Computed values

Compound  Symmetry  System  Functional  Result
Ba3 Ca1 O9 Ru2  P3̄m1, No. 164  -  r²SCAN  centroid of the Ba-projected phonon DOS 100 cm^-1; centroid of the Ca-projected phonon DOS 270 cm^-1; centroid of the Ru-projected phonon DOS 261 cm^-1; centroid of the O-projected phonon DOS 388 cm^-1
palladium selenite  C2/m, No. 12  -  r2SCAN+rVV10  E_f -0.70 eV per atom
nickel metaphosphate  C2/c, No. 15  T = 300 K  r2SCAN+U  50% thermal conductivity accumulation frequency 88 cm^-1; 90% thermal conductivity accumulation frequency 304 cm^-1
S7 Sb2 Ta2  Imm2, No. 44  -  r2SCAN+rVV10  S a-axis RMS displacement at 298 K 0.085 angstrom; rms displacement u_rms of S along [010] at T = 298 K 0.092 angstrom; rms displacement of S along c at 298 K 0.118 angstrom